{"compound": "substitutional Pt on the Ti site in amorphous TiB2", "system": "mean over sites", "method": "RPBE on r²SCAN geometries", "remark": "not checked against measurements; a learned potential made the glass; some hops differ from the host atom's; sites were chosen for an easy hop of the host's atom", "binding energy with an adjacent titanium vacancy, positive when binding is favorable [eV]": 0.11, "Ea(vacancy hop) − Ea(Ti self-hop), from barrier difference minus vacancy binding [eV]": -0.94}
{"compound": "substitutional Ir on the Ti site in amorphous Ti42C17N41", "system": "mean over sites", "method": "r²SCAN", "remark": "not checked against measurements; a learned potential made the glass; only 2 sites gave a value; sites were chosen for an easy hop of the host's atom", "binding energy with an adjacent titanium vacancy, positive when binding is favorable [eV]": -0.75, "Ea(vacancy hop) − Ea(Ti self-hop), from barrier difference minus vacancy binding [eV]": 0.13}
{"compound": "substitutional Au on the Ti site in amorphous TiB2", "system": "mean over sites", "method": "r²SCAN", "remark": "not checked against measurements; a learned potential made the glass; some hops don't start from their lowest state; some hops differ from the host atom's; sites were chosen for an easy hop of the host's atom", "binding energy with an adjacent titanium vacancy, positive when binding is favorable [eV]": 0.19}
{"compound": "Na on Ti's site in amorphous Ti38B25N37", "system": "mean over sites", "method": "RPBE on r²SCAN geometries", "remark": "not checked against measurements; a learned potential made the glass; some hops don't start from their lowest state; only 1 site gave a value; sites were chosen for an easy hop of the host's atom", "binding energy with an adjacent titanium vacancy, positive when binding is favorable [eV]": 0.06, "migration barrier into a neighboring Ti vacancy [eV]": 0.15, "Ea(vacancy hop) − Ea(Ti self-hop), from barrier difference minus vacancy binding [eV]": -1.42}
{"compound": "substitutional Ga on the Ti site in amorphous Ti42Si8N50", "system": "mean over sites", "method": "RPBE on r²SCAN geometries", "remark": "not checked against measurements; a learned potential made the glass; only 2 sites gave a value; sites were chosen for an easy hop of the host's atom", "binding energy with an adjacent titanium vacancy, positive when binding is favorable [eV]": 0.12}
{"compound": "substitutional P on the Ti site in amorphous Ti42Si8N50", "system": "mean over sites", "method": "RPBE on r²SCAN geometries", "remark": "not checked against measurements; a learned potential made the glass; some hops differ from the host atom's; sites were chosen for an easy hop of the host's atom", "binding energy with an adjacent titanium vacancy, positive when binding is favorable [eV]": 0.86}